a-InGaZnO₄ (low density, 5.53 g/cc), O atom (bonded to 2 Ga and 1 Zn; 2.89 Å from the defect) at interstitial H (charge -1; as H on metal; nearest metals Ga at 1.5 Å, Ga at 2.5 Å, Ga at 2.6 Å, Zn at 3.2 Å and Ga at 3.4 Å) by r2SCAN (remark: not checked against measurements; a learned potential made the glass; usually not the lowest form at this charge; includes a lasting rearrangement of the glass; without the cell's charged background, about 0.2 eV higher per unit of positive charge; with the core hole its sign may differ) → ΔEB(O 1s, initial state) with respect to the pristine-film O average 0.13 eV, initial-state chemical shift of the O 1s XPS binding energy from the same atom's defect-free value 0.03 eV